Simulation summary

| Crystal | Symmetry | Case | Theory | Result | measured |
|---|---|---|---|---|---|
| C54 TiSi2 | Fddd | - | DFT-r2SCAN | density of electronic states g(E) within roughly 0.2 eV on either side of the Fermi level 0.339 states/eV per atom; polarization-averaged intraband plasma energy 5.372 eV; direction-averaged ρλ 12.09 10⁻¹⁶ Ω m² | plasma energy = 4.2 eV (optical) |
| Au1 Y1 | Pm-3m | at the lattice parameters of YRh | DFT-r2SCAN | density of electronic states g(E) within roughly 0.2 eV on either side of the Fermi level 0.525 states/eV per atom; ⟨vF⟩ 6.919 10⁵ m/s; polarization-averaged intraband plasma energy 6.044 eV; direction-averaged ρλ 10.46 10⁻¹⁶ Ω m² | - |